r2SCAN on HSE06 geometries predicts that interstitial hydrogen complexed with titanium replacing hafnium in ferroelectric orthorhombic HfO2 (charge -3, spin 1, about C1 symmetry, nucleus: Ti with 7 O at 2.18 to 2.41 Å, part of the defect and with the most spin) (remark: not checked against measurements; the electron may be partly the host's own; the sign means little, as η is near 1) has an e²qQ/h of ⁴⁷Ti of -24.6 MHz.